When Sr3SSe2 in P-6m2, #187 (fixed Ca3SSe2 cell) is calculated with PBE, the elastic constant C33 is 136.8 GPa and the elastic constant C44 is 52.92 GPa.
We ran PBE+D3(BJ) on ordered NbMoSe3.5Te0.5 in P3m1, #156 and found that its elastic constant C33 is 68.42 GPa, its elastic constant C44 is 12.61 GPa and its Poisson's ratio (Hill average) is 0.261.
When ordered Al0.75Ga0.25As in P3m1, #156 is calculated with PBEsol, the elastic constant C33 is 148.9 GPa, the elastic constant C44 is 31.59 GPa, the Poisson's ratio (Hill average) is 0.269, the Vickers hardness (empirical estimate) is 5.902 GPa, the longitudinal speed of sound in a polycrystal is 5.491 km/s and the transverse speed of sound in a polycrystal is 3.087 km/s.
We ran PBE on hexagonal WO3 in P6/mmm, #191 and found that its elastic constant C33 is 559.1 GPa and its elastic constant C44 is 59.07 GPa.
We ran PBEsol on Y2AlN3 in I4/mmm, #139 and found that its elastic constant C33 is 321.0 GPa and its elastic constant C44 is 123.2 GPa.
We ran r²SCAN on ordered CuIn0.5Ga0.5O2 in P-3m1, #164 and found that its elastic constant C33 is 427.4 GPa, its elastic constant C44 is 24.40 GPa, its Poisson's ratio (Hill average) is 0.361, its longitudinal speed of sound in a polycrystal is 5.813 km/s, its transverse speed of sound in a polycrystal is 2.712 km/s and its elastic Debye temperature is 394.2 K.
When WSe2 in R3m, #160 (fixed WS2 cell) is calculated with rVV10, the elastic constant C33 is 159.8 GPa and the elastic constant C44 is 43.56 GPa.
We ran PBE on Li4SrSe2Br2 in P4/mmm, #123 and found that its elastic constant C33 is 40.47 GPa and its elastic constant C44 is 6.33 GPa.
We ran PBE+D3(BJ) on 1T-ZrSe2 in P-3m1 (on the lattice of SnSe2) and found that its elastic constant C33 is 39.58 GPa, its elastic constant C44 is 13.56 GPa and its Poisson's ratio (Hill average) is 0.183.
We ran LDA on ZrSSe in P3m1 and found that its elastic constant C33 is 48.88 GPa and its elastic constant C44 is 13.41 GPa.
We ran PBEsol on Ba2HfNbO6 in P4/mmm and found that its elastic constant C33 is 340.7 GPa and its elastic constant C44 is 82.71 GPa.
We ran PBE on InGaAlP3 in P3m1 and found that its elastic constant C33 is 146.3 GPa, its elastic constant C44 is 36.13 GPa and its hole mass (harmonic mean over directions) is 0.240 m_e.